| compound | symmetry | system | functional | remark | enthalpy of formation [eV/atom] |
|---|---|---|---|---|---|
| LiTiWO5 | Amm2 | - | r2SCAN meta-GGA | doubtful: it includes the strain energy of another functional's geometry | -2.6 |
| ordered Hf0.5Zr0.5 | P-6m2 | - | PET-OMat-S (machine-learned potential) | - | 0.0 |
| HfNb3O8 | Pmm2 | - | DFT (PBE) | - | -2.6 |
| ZrPt2NiSi4 | Pm | - | r2SCAN meta-GGA | doubtful: it includes the strain energy of another functional's geometry | -0.5 |
| CuTaO3 | R-3c | - | MACE-MPA-0+D3(BJ) (machine-learned potential) | - | -2.1 |
| Mg3HgS3Se | Pm | - | DFT (PBEsol) | - | -1.1 |
| ordered Ge2PBr0.5I0.5 | Cm | - | DFT (PBEsol) | - | -0.1 |
| Ti3CN2 | C2/m | C2/m order | PET-OMAD-S (machine-learned potential) | - | -1.7 |
| CrMnAs2 | Pnnm | - | DFT-LDA | doubtful: it includes the strain energy of another functional's geometry | -0.1 |
| Li4Mg2SiGeO8 | Pm | - | r2SCAN meta-GGA | doubtful: it includes the strain energy of another functional's geometry | -2.6 |
| NiCo2Ag | P4/mmm | - | PET-OMat-S (machine-learned potential) | - | 0.3 |
| BaPdS2 | Imma | - | DFT (PBEsol) | - | -1.1 |
| Si3CO8 | C2/m | - | MACE-MPA-0+D3(BJ) (machine-learned potential) | - | -2.0 |
| Zn4Hg2SeSTe4 | C2 | - | r2SCAN meta-GGA | - | -0.5 |
| TiMnSn4 | P6_222 | - | DFT (PBE) | - | -0.1 |
| Ca5Zn2O7 | C2/m | - | SevenNet-l3i5 (machine-learned potential) | - | -2.5 |